Computed values

GGA-PBEsol run on orthorhombic CrVO4, substitutional hafnium impurity at the vanadium site (Hf_V), doped with 25% hafnium finished: total spin magnetic moment of the cell = 11 Bohr magnetons, largest on-site spin moment = 2.634 Bohr magnetons
GGA-PBE run on θ-Al2O3 (C2/m), substitutional zirconium impurity at the aluminum site (Zr_Al) (4-fold site), 1 of 12 replaced finished: total spin magnetic moment of the cell = 1 Bohr magnetons
GGA-PBEsol run on TiSiO4 (I-4), neutral titanium vacancy defect (Vac_Ti), 24-atom supercell finished: total spin magnetic moment of the cell = 4 Bohr magnetons, largest on-site spin moment = 0.896 Bohr magnetons
GGA-PBE run on ordered Ga0.5Al0.5N (P3m1), neutral gallium interstitial (Ga_i), 32-atom supercell (remark: doubtful: the moment doesn't fit the electron count, so bands are partly filled on this k-mesh) finished: total spin magnetic moment of the cell = 0.873 Bohr magnetons, largest on-site spin moment = 0.178 Bohr magnetons
r²SCAN run on Ba2HfZrO6 (P4/mmm), substitutional indium impurity at the hafnium site (In_Hf), 1 of 4 replaced (remark: doubtful: the moment doesn't fit the electron count, so bands are partly filled on this k-mesh) finished: total spin magnetic moment of the cell = 0.740 Bohr magnetons, largest on-site spin moment = 0.041 Bohr magnetons
r2SCAN+D3(BJ) run on Al2Se2ClBr (Pmm2), Te substituting for Br, under -1.2% of biaxial strain in the (001) plane (on the ordered crystal's own axes), 1 in 4 (remark: doubtful: the moment doesn't fit the electron count, so bands are partly filled on this k-mesh) finished: total spin magnetic moment of the cell = 0.778 Bohr magnetons, largest on-site spin moment = 0.278 Bohr magnetons
GGA-PBE run on Mg5ZnO6 (C2/m), substitutional phosphorus impurity at the oxygen site (P_O) (next to 6 Mg), 1 of 12 replaced (remark: doubtful: the moment doesn't fit the electron count, so bands are partly filled on this k-mesh) finished: total spin magnetic moment of the cell = 0.502 Bohr magnetons, largest on-site spin moment = 0.154 Bohr magnetons
PBE+D3(BJ) run on SnSi5C6 (P3m1), neutral lithium at an interstitial site (Li_i), 48-atom supercell (remark: doubtful) finished: total spin magnetic moment of the cell = 0.087 Bohr magnetons, largest on-site spin moment = 0.009 Bohr magnetons
r2SCAN+rVV10 run on InAl5N6 (P3m1), substitutional silicon impurity at the nitrogen site (Si_N) (site 6 of 6), 1 of 24 replaced (remark: doubtful) finished: total spin magnetic moment of the cell = 0.125 Bohr magnetons, largest on-site spin moment = 0.022 Bohr magnetons
GGA-PBE run on CdZnSeTe (P3m1), substitutional vanadium impurity at the zinc site (next to 1 Se and 3 Te), 1 of 8 replaced (remark: doubtful: the moment doesn't fit the electron count, so bands are partly filled on this k-mesh) finished: total spin magnetic moment of the cell = 2.889 Bohr magnetons, largest on-site spin moment = 2.303 Bohr magnetons
GGA-PBE run on Ga2Al2GeO8 (C2/m), substitutional cadmium impurity at the gallium site (Cd_Ga), 1 of 4 replaced (remark: doubtful: the moment doesn't fit the electron count, so bands are partly filled on this k-mesh) finished: total spin magnetic moment of the cell = 0.500 Bohr magnetons, largest on-site spin moment = 0.104 Bohr magnetons
r2SCAN+D3(BJ)-ATM run on ZrGeO4 (P4/nbm), substitutional indium impurity at the germanium site (In_Ge), 1 of 4 replaced finished: total spin magnetic moment of the cell = 1 Bohr magnetons, largest on-site spin moment = 0.107 Bohr magnetons
r2SCAN+D3(BJ) run on VSeO4 (P21/c), neutral oxygen vacancy defect (Va_O) (next to 1 Se and 2 V), 48-atom supercell finished: total spin magnetic moment of the cell = 8 Bohr magnetons, largest on-site spin moment = 0.717 Bohr magnetons
GGA-PBE run on GeS, substitutional chlorine impurity at the sulfur site (Cl_S) in a sheet, 1 of 16 replaced (remark: doubtful: the moment doesn't fit the electron count, so bands are partly filled on this k-mesh) finished: total spin magnetic moment of the cell = 0.500 Bohr magnetons, largest on-site spin moment = 0.031 Bohr magnetons
r²SCAN run on Na3OCl (Pm-3m), substitutional selenium impurity at the chlorine site (Se_Cl), 1 of 8 replaced finished: total spin magnetic moment of the cell = 0.999 Bohr magnetons, largest on-site spin moment = 0.135 Bohr magnetons
PBE+D3 run on orthorhombic MgSiN2 (Pna21), Sb substituting for Si, 1 in 8 finished: total spin magnetic moment of the cell = 1 Bohr magnetons, largest on-site spin moment = 0.421 Bohr magnetons